First-principles data

[r2SCAN meta-GGA] La2BeGeO6(0001) surface (R-3) (remark: may be polar): surface energy σ = 1.66 J m-2